Computed values

| formula | symmetry | case | method | remark | result | observed |
|---|---|---|---|---|---|---|
| Al32Ge15S16Sn | P-4 | - | r2SCANh | - | theoretical band gap 1.81 eV | - |
| Al2Si4Ta3 | C2 | (1 3 -1) surface plane | the study of adsorption in HSE06 (starting from r2SCAN's structures) | on one of two sides that nearly tie | adsorption energy of H by HSE06 -0.687 eV | - |
| In3PTe3 | Pmn2_1 | - | r2SCAN | - | density 5.37 g/cm³; energy above competing phases 19 meV/atom; cohesive energy 2.90 eV/atom | - |
| As6BiK3Se12 | P-3 | - | r2SCAN+rVV10 | - | bulk modulus 19 GPa | - |
| Zn3In2O6 | P1 | - | HSE06 | - | theoretical band gap 2.43 eV | Zn3In2O6 (lamellar, wurtzite-type ZnO slabs interspersed with InO3 lamella, R-3m): band gap = 2.6 eV |
| B2 RhSc | - | (1 1 1) surface plane | r2SCAN | - | work function 3.64 eV | - |
| CuLuS3Sr | Cmcm | - | r2SCAN | - | density 5.55 g/cm³; energy above competing phases -46 meV/atom; cohesive energy 5.07 eV/atom | - |
| Ag2HgSiTe4 | I-42m | (0 0 1) surface plane | the study of adsorption in HSE06 (starting from r2SCAN+rVV10's structures) | - | adsorption energy of C by HSE06 5.22 eV | - |
| pseudobrookite Fe2O5Ti | - | - | HSE06 | - | theoretical band gap 3.56 eV | band gap = 2.18 eV |
| Mg2Rh3Y | P-3m1 | - | r2SCAN | - | density 7.49 g/cm³; energy above competing phases -8 meV/atom; cohesive energy 4.61 eV/atom; states at Fermi level 0.44 per eV per atom | - |
| AsInS3 | Cmc2_1 | - | optB86b-vdW | - | density 4.34 g/cm³; energy above competing phases 8 meV/atom | - |
| LiN2Nb | R-3m | (10-14) surface plane | r2SCAN | - | surface energy 0.89 J/m2 | - |
| B2Pt5 | C2/c | - | r2SCAN | - | volume 13.4 Å³/atom | - |
| AlAu4Cu3 | I4/mmm | (1 1 6) surface plane | r2SCAN | - | surface energy 1.20 J/m2 | - |
| FeLi2O4Ti | Cm | - | r2SCAN+U | - | largest atomic moment 3.39 μB; magnetisation 0.00 T; lead of parallel spins over the best other order -58 meV per magnetic atom | - |
| BaPt5 | P6/mmm | (21-31) surface plane | r2SCAN | - | work function 4.26 eV | - |
| AgCs3Se2 | R-3c | - | HSE06 | - | theoretical least direct gap 2.78 eV; theoretical band gap with spin-orbit coupling 2.69 eV | - |
| calcite LuBO3 | R-3c | (10-14) surface | r2SCAN | - | ionization energy 6.52 eV | - |
| defect chalcopyrite Ga2HgTe4 | - | - | the study of doping limits (r2SCAN, against HSE06's band edges) | - | n-type doping limit below the conduction-band bottom 0.19 eV; p-type doping limit above the valence-band top 0.25 eV | - |
| Sc3Cu4Ga4 | Immm | (121) surface | r2SCAN | - | surface energy 1.36 J/m2 | - |
| tetragonal NaO3Ta | - | (1 0 0) surface plane | r2SCAN+rVV10 | about 0.3 eV less on a face of like energy; a learned potential puts a cut that couldn't be used 0.14 J/m² lower | semilocal electron affinity 4.17 eV; semilocal ionisation energy 7.01 eV | - |
| BiInTe3 | P2_1/m | (1 0 1) surface plane | the study of adsorption in HSE06+D4 (starting from r2SCAN+rVV10's structures) | - | adsorption energy of CO by HSE06+D4 -0.17 eV | - |
| Ta4V9 | R-3m | - | r2SCAN | - | density 10.10 g/cm³; energy above competing phases 69 meV/atom; cohesive energy 5.74 eV/atom; states at Fermi level 0.97 per eV per atom | - |
| HoK2MoO8P | Ibca | - | r2SCAN | 4f moments left out | net magnetic moment 0.00 μB/atom | - |